Calculations on the (100) surface plane of Pt2Ni intermetallic [I4/mmm] (thickness t = 5.4 Å) with r²SCAN+SOC yield a net magnetic moment μ of 0.52 Bohr magnetons per atom.

Calculations on the dysprosium silver telluride DyAgTe2 [P-421m] with DFT-r2SCAN yield a net magnetic moment μ of 1.23 Bohr magnetons per atom.

Calculations on the (11-20) surface of RuCo2Ni [P-6m2] (6.4 Å film) with DFT-r2SCAN yield a net magnetic moment μ of 1.41 Bohr magnetons per atom.

Calculations on the (100) surface plane of tin manganese telluride Sn2MnTe4 [C2/m] (thickness t = 20.3 Å) with DFT-r2SCAN yield a net magnetic moment μ of 0.56 Bohr magnetons per atom.

Calculations on FeIr2Ga4 [C2/m] with DFT-PBEsol yield a net magnetic moment μ of 0.29 Bohr magnetons per atom.

With DFT-PBEsol, we obtain for the (100) surface plane of Ni3Cu4 intermetallic [C2/m] (thickness t = 5.4 Å) a net magnetic moment μ of 0.14 Bohr magnetons per atom.

Calculations on the (11-20) surface plane of MgCo4Ga3 intermetallic [R-3m] (thickness t = 4.0 Å) with DFT-r2SCAN yield a net magnetic moment μ of 0.80 Bohr magnetons per atom.

With WC, we obtain for MnCs2Cl4Br2 [I4/mmm] a net magnetic moment μ of 0.33 Bohr magnetons per atom.

With DFT-r2SCAN, we obtain for the (11-20) surface plane of barium rhenium fluoride BaReF6 [R-3m] (thickness t = 7.5 Å) a net magnetic moment μ of 0.38 Bohr magnetons per atom.

With vdW-DF, we obtain for a two-dimensional (2D) nanosheet of Pt3VS4Se4 [Pm] (1L) a net magnetic moment μ of 0.08 Bohr magnetons per atom.

With DFT-r2SCAN, we obtain for a (110)-cut slab of titanium manganese rhodium germanide TiMnRhGe (ca. 13 Å thick, outermost germanium exchanged for lead) (remark: doubtful: the cells may be in different spin or electronic states, so their differences needn't come from the stated change) a net magnetic moment μ of 0.32 Bohr magnetons per atom.

With DFT (LDA), we obtain for the (101) surface plane of zirconium manganese antimonide Zr5MnSb2 [I4/mcm] (thickness t = 12.2 Å) a net magnetic moment μ of 0.06 Bohr magnetons per atom.

With DFT-r2SCAN, we obtain for the (010) surface plane of sodium manganese oxide NaMn3O6 [C2/m] (thickness t = 16.9 Å) a net magnetic moment μ of 0.91 Bohr magnetons per atom.

Calculations on the (110) surface plane of Ir2Ni5Ga intermetallic [Fmmm] (thickness t = 4.2 Å) with HSE12s yield a net magnetic moment μ of 0.92 Bohr magnetons per atom.

With DFT-HSE06, we obtain for a (110)-cut slab of MgMnAu2 intermetallic (ca. 9 Å thick, outermost magnesium exchanged for cadmium) a net magnetic moment μ of 1.18 Bohr magnetons per atom.

With rVV10, we obtain for a two-dimensional (2D) nanosheet of UO2Br [Cmcm] (1L) a net magnetic moment μ of 0.25 Bohr magnetons per atom.

Calculations on the (10-10) surface plane of calcium manganese gallium germanide Ca3MnGa3Ge2 [P-62m] (thickness t = 6.0 Å) with DFT-PBEsol yield a net magnetic moment μ of 0.39 Bohr magnetons per atom.

Calculations on the beta-Ni2P2O7(110) surface (thickness t = 5.0 Å) with r²SCAN+rVV10 (remark: not the ground state) yield a net magnetic moment μ of 0.36 Bohr magnetons per atom.

With HSE12s, we obtain for the OsCs2Cl5Br(100) surface [I4mm] (thickness t = 7.3 Å) a net magnetic moment μ of 0.22 Bohr magnetons per atom.

Calculations on the zinc vanadium oxide ZnVO3 [Cmcm] with PBEsol+SOC yield a net magnetic moment μ of 0.20 Bohr magnetons per atom.

With BEEF-vdW, we obtain for MnPdAu4Ni6 [Pmm2] a net magnetic moment μ of 0.54 Bohr magnetons per atom.

Calculations on Mn4CoPd2Ni [I4/mmm] with WC yield a net magnetic moment μ of 2.25 Bohr magnetons per atom.

With WC, we obtain for Pt2NiZn [I4/mmm] a net magnetic moment μ of 0.25 Bohr magnetons per atom.

With HISS, we obtain for the (110) surface plane of Fe4Rh5Zn intermetallic [P4/mmm] (thickness t = 8.4 Å) a net magnetic moment μ of 1.88 Bohr magnetons per atom.

Calculations on MnNiCd6 intermetallic [P4/mmm] with DFT (LDA) yield a net magnetic moment μ of 0.43 Bohr magnetons per atom.

Calculations on the (11-20) surface plane of calcium plutonium oxide CaPuO4 [R-3m] (thickness t = 7.7 Å) with DFT-r2SCAN yield a net magnetic moment μ of 0.33 Bohr magnetons per atom.

Calculations on PbSnZnRh4Fe [I-4m2] with DFT-r2SCAN yield a net magnetic moment μ of 0.52 Bohr magnetons per atom.

With HSEsol, we obtain for the (11-20) surface plane of Ru2Co intermetallic [P-6m2] (thickness t = 6.6 Å) a net magnetic moment μ of 1.29 Bohr magnetons per atom.

Calculations on a (001)-cut slab of manganese silicide MnSi2 (thickness: approx. 15 Å) with PBEsol+SOC yield a net magnetic moment μ of 0.15 Bohr magnetons per atom.

Calculations on the (010) surface plane of Cr2Pd6Ni intermetallic [Fmmm] (thickness t = 11.1 Å) with DFT-HSE06 (remark: not the ground state) yield a net magnetic moment μ of 0.87 Bohr magnetons per atom.

With DFT-HSE06, we obtain for the (101) surface of Sc2ZrCo3 [P4/mmm] (11.8 Å film) a net magnetic moment μ of 0.27 Bohr magnetons per atom.

Calculations on the (11-20) surface of Ru3RhCo3 [R3m] (3.9 Å film) with vdW-DF2 yield a net magnetic moment μ of 0.67 Bohr magnetons per atom.